Computed values

loss of the CH3C(O)CC(CH3)O ligand from Mo(CH3C(O)CC(CH3)O)* to the Mo(110) surface, leaving Mo* was studied in rev-vdW-DF2, where its d(Mo–O) at the transition state for the bond being cleaved equals 2.61 angstrom, its magnitude of the TS imaginary frequency with the slab atoms held fixed equals 85 1/cm, its Q_ads^TS (Bader, net) equals -1.58 e and its zero-point energy correction to the forward activation energy equals -0.02 eV.